Calculated properties

amorphous-phase InGaZnO$_{4}$, O atom (neighbours Ga at 1.88 Å (which has 4 O), Zn at 1.97 Å (4 O), In at 2.06 Å (4 O); 2.78 Å from the defect) at an O vacancy (charge +2; the missing O was bonded to 3 In and 1 Ga; nearest metals Ga at 2.1 Å, In at 2.3 Å, In at 2.4 Å, In at 2.5 Å and Zn at 3.1 Å) / LAK on r2SCAN geometries (remark: such values missed their lab check; a learned potential made the glass; includes a lasting rearrangement of the glass; the sign means little, as η is near 1) / ¹⁷O NMR quadrupolar coupling parameter C_Q: -3.56 MHz / EFG tensor asymmetry: 0.94